Al₄Zn₃PtSr₂ in P4̄m2 | r2SCAN | reflectance (450 nm): 55 % | reflectance (550 nm): 55 % | reflectance (633 nm): 61 % | reflectance (650 nm): 63 %
CoTl₃Na₃F₈ in R3̄m | r²SCAN+U | nearest neighbours (Co–F): 2.07 Å | nearest neighbours (Na–F): 2.30 Å | nearest neighbours (Tl–F): 2.74 Å
Ni₂Zr₄H₉ in P1̄ | r2SCAN | interband ε2 (0.5 eV): 60 | interband ε2 (0.75 eV): 35 | interband ε2 (1 eV): 27 | interband ε2 (1.25 eV): 23 | interband ε2 (1.5 eV): 21 | interband ε2 (2 eV): 17
CoSiF₆ in R3̄ | HSE06 | computed band gap: 5.3 eV